## Pd_n cluster (n = 6) adsorbed on a 1T-phase SnS2 monolayer, lowest heaped or upright form
r²SCAN+rVV10 results
minimum Pd–Pd distance within the cluster: 2.58 Å
shortest bond length to surface S: 2.25 Å
net Bader charge of the cluster: 0.69 e
net spin magnetisation of the cluster by Hirshfeld partitioning: 0.0 μB
adhesion energy of the cluster to the support, without cluster relaxation energy (positive = attractive): 9.31 eV